DFT results

amorphous In-Ga-Zn oxide (In:Ga:Zn = 10:1:1), In atom (bonded to 5 O; 2.62 Å from the defect) at interstitial H (charge +1; as a hydroxyl; nearest metals In at 2.6 Å, In at 2.6 Å, In at 3.0 Å, In at 3.1 Å and In at 3.2 Å); LAK on r2SCAN geometries (remark: such values missed their lab check, which had only other elements; a learned potential made the glass; includes a lasting rearrangement of the glass); quadrupole coupling constant C_Q of ¹¹⁵In 201 MHz
conversion of Si(CH₃)₃(OSiH₃) and NH₂OH to Si(CH₃)₃(ONH₂) and SiH₃(OH) in an aqueous medium, undissociated molecules at 1 mol/L in pure water, no explicit solvent; LC-ωPBE-D3(BJ)/SMD//B3LYP-D4 (remark: checked against only a few measurements); ΔG of reaction (25 °C) 21.6 kJ/mol
strontium-doped ZrO₂, antipolar orthorhombic phase (Pbca), 3.12% of cation sites doped, 1.56% of oxygen sites vacant as compensation, clamped to the polar phase's (001) plane at -3% biaxial strain, in its own lowest orientation, one quasi-random Zr31SrO63 cell; PBEsol (remark: not checked against measurements); relative energy (polar Pca2_1 film = 0) -78.7 meV per formula unit
β-ZrF4(100), reaction Zr(dmae)* + 3 F* → Zr vacancy + ZrF3(dmae)(g) (dmae = 2-dimethylaminoethoxide) at a top Zr atom (originally bonded to 6 F), 1.54 nm² cell; ωB97M-V//r2SCAN+rVV10 (remark: not checked against measurements); desorption energy of the etching product 4.34 eV
HCOOH* → CHOH* + O* on Mo(111); optB88-vdW//rev-vdW-DF2 (remark: not checked against measurements); reaction energy E_rxn, non-interacting separate adsorbates -0.49 eV
OH-covered Cu₂O(100) (5.6 bridging OH per nm²), a model for native Cu oxide, reaction TiCl4 → TiCl3* + Cl* (with one of the surface's OH pulled off it and onto the Ti, so that the unit has no bond to the surface), 1.43 nm² cell; r2SCAN+rVV10; Ti–O separation at the saddle point for the bond that forms 1.80 angstrom; Cl–Cu separation at the saddle point for the bond that forms 2.94 angstrom; Ti–Cl separation at the saddle point for the bond that breaks 2.58 angstrom; minimum possible magnitude of the transition state's imaginary frequency 36 cm-1
wurtzite GaN doped with 8.33% B on the cation sites, stress-free, one quasi-random Ga44B4N48 cell, uniform polarization reversal through the layered hexagonal structure; r2SCAN+rVV10; volume per cation at the transition state 22.00 Å3; transition-state c/a ratio 1.537; calculated E_g (at the transition state) 2.3 eV
wurtzite AlN doped with 4.17% Gd on the cation sites, stress-free, one quasi-random Al46Gd2N48 cell, uniform polarization reversal through the layered hexagonal structure; PBEsol (remark: not checked against measurements); activation barrier for ferroelectric switching 197.7 meV per formula unit; energy difference between the reversed and initial states at fixed dopant positions 0.0 meV per formula unit